1. monoclinic HfO2 [P21/c], (Zr(Hf)–Zr(Hf)) defect complex, charge -1, spin 1/2, about C1 symmetry, nucleus: Hf with 7 O at 2.03 to 2.25 Å, 3.35 Å from the atom with the most spin: HSE06 (remark: hardly checked against measurements for such a metal; the isotropic part lacks core polarization) isotropic hyperfine coupling constant of ¹⁷⁷Hf -6.42 MHz, dipolar ¹⁷⁷Hf hyperfine coupling constant T (A∥ = a_iso + 2T) 0.81 MHz